Compound  Case  Method  Remark  O K-edge onset energy (σ = 0.25 Mb) [eV]  Intensity-weighted mean energy of the O K-edge absorption (528–548 eV) [eV]  Photon energy of the 1st of 2 absorption maxima at the oxygen K edge [eV]  Absorption peak position E_peak at the O K edge (peak 2 of 2) [eV]
amorphous Ga-Zn oxide (Ga:Zn = 2:1)  O atom (neighbours Ga at 1.87 Å (which has 4 O), Ga at 1.89 Å (4 O), Ga at 2.15 Å (5 O)), defect-free, quenched sample 5, 1 eV broadening, energy scale calibrated to ZnO's measured peak  r2SCAN with a full core hole  such values missed their lab check; a learned potential made the glass  532.66  538.48  534.5  538.0